Simulation summary

Task: estimate the PBEsol result for ordered AuGaSe<sub>1.5</sub>Te<sub>0.5</sub> (space group C2) (remark: doubtful: the gap is so narrow that the bands may be inverted).
Answer: effective mass of electrons 0.04 m_e

Task: estimate the r²SCAN+D3(BJ)-ATM result for InKRbF<sub>5</sub> (space group Pmmm).
Answer: formation enthalpy -2.93 eV per atom

Q: What does r2SCAN give for FeTa<sub>5</sub> (space group P4/mmm) ((100) in-plane biaxial strain of -2.4%)?
A: The lattice parameter c is 9.620 Å, the calculated density is 16.08 g cm⁻³, the average nearest-neighbor distance is 2.758 Å, the minimum first-shell coordination distance d<sub>min</sub> of Ta is 2.702 Å, the maximum first-shell Ta–neighbour separation r<sub>max</sub> is 3.348 Å and the ε<sub>⊥</sub> (normal to the (100) plane) is 2.943 %.

Task: estimate the PBEsol+D3(BJ)-ATM result for GaIrHfMg (space group F-43m).
Answer: formation enthalpy -0.59 eV per atom